First-principles data

When a substitutional chlorine impurity (Cl_O) in amorphous In-Ga-Zn-O of composition In:Ga:Zn = 1:3:2 (on the oxygen site formerly bound to gallium at 1.84 and 2.01 Å and to zinc at 1.98 and 2.16 Å) is calculated with DD-PBE0 (remark: a learned potential made the glass; not checked against measurements; one site in one model; a lower form of another sort isn't counted), the Fermi level, counted upwards from the conduction band minimum, at which the ion takes two electrons and parts into a neutral O vacancy and a distant ion (charge +1) is -0.42 eV. We ran HSE on one F atom replacing one O atom in amorphous Ga-Zn oxide (Ga:Zn atomic ratio 2:1) (on a threefold-coordinated O site with Ga neighbors at 1.84, 1.86 and 1.87 Å in the pristine host) (remark: a learned potential made the glass; not checked against measurements; one site in one model) and found that its Fermi level, counted upwards from the conduction band minimum, at which the ion takes two electrons and parts into a neutral O vacancy and a distant ion (charge +1) is -0.03 eV. We ran r²SCAN on a substitutional chlorine impurity (Cl_O) in amorphous In-Ga-Zn-O of composition In:Ga:Zn = 5:1:6 (on a threefold-coordinated O site with In neighbors at 2.14, 2.20 and 2.21 Å in the pristine host) (remark: a learned potential made the glass; not checked against measurements; one site in one model; includes a lasting rearrangement of the glass) and found that its Fermi level, counted upwards from the conduction band minimum, at which the ion takes two electrons and parts into a neutral O vacancy and a distant ion (charge +1) is 0.67 eV. When fluorine substituting for oxygen in amorphous InGaZnO<sub>4</sub> with a low density of 5.24 g/cm³ (O site originally coordinated by two Zn at 1.86 and 1.89 Å and one In at 2.05 Å) is calculated with HSE (remark: a learned potential made the glass; not checked against measurements; one site in one model), the Fermi level, counted upwards from the conduction band minimum, at which the ion takes two electrons and parts into a neutral O vacancy and a distant ion (charge +1) is 0.28 eV. When F on O's site in amorphous In-Ga-Zn oxide (In:Ga:Zn = 3:1:1) (at an O site originally bonded to Ga at 2.00 Å, In at 2.19 Å, In at 2.32 Å, In at 2.34 Å) is calculated with HISS (remark: a learned potential made the glass; not checked against measurements; one site in one model), the Fermi level, counted upwards from the conduction band minimum, at which the ion takes two electrons and parts into a neutral O vacancy and a distant ion (charge +1) is 1.30 eV. When Cl on O's site in amorphous In-Zn oxide (In:Zn = 2:1) (at an O site originally bonded to In at 2.05 Å, In at 2.10 Å, In at 2.20 Å, In at 2.34 Å) is calculated with DD-PBE0 (remark: a learned potential made the glass; not checked against measurements; one site in one model), the Fermi level, counted upwards from the conduction band minimum, at which the ion takes two electrons and parts into a neutral O vacancy and a distant ion (charge +1) is 0.48 eV. When one F atom replacing one O atom in amorphous In-Ga oxide (In:Ga atomic ratio 3:1) (averaged over sites) is calculated with HISS (remark: a learned potential made the glass; not checked against measurements; the sites that gave a value needn't be typical; some of the neutral vacancies are shallow in r2SCAN, and may ionise in a larger cell), the Fermi level, counted upwards from the conduction band minimum, at which the ion takes two electrons and parts into a neutral O vacancy and a distant ion (charge +1) is 0.65 eV. We ran HISS on F on O's site in amorphous In-Ga-Zn oxide (In:Ga:Zn = 3:1:2) (at an O site originally bonded to In at 2.03 Å, In at 2.05 Å, In at 2.08 Å) (remark: a learned potential made the glass; not checked against measurements; one site in one model) and found that its Fermi level, counted upwards from the conduction band minimum, at which the ion takes two electrons and parts into a neutral O vacancy and a distant ion (charge +1) is -0.03 eV. We ran HSE on one Cl atom replacing one O atom in amorphous Ga-Zn oxide (Ga:Zn atomic ratio 5:1) (on a threefold-coordinated O site with Ga neighbors at 1.79, 1.88 and 1.91 Å in the pristine host) (remark: a learned potential made the glass; not checked against measurements; one site in one model) and found that its Fermi level, counted upwards from the conduction band minimum, at which the ion takes two electrons and parts into a neutral O vacancy and a distant ion (charge +1) is -0.83 eV.